First-principles data

| Crystal | Theory | Remark | Energy barrier for Al interstitial or interstitialcy migration along [22-1] [eV] |
|---|---|---|---|
| Al diffusion along the Σ9 (114)[1-10] symmetric tilt grain boundary in fcc Cu | DFT-r2SCAN | this method missed its lab check; may depend on the cell's width | 0.71 |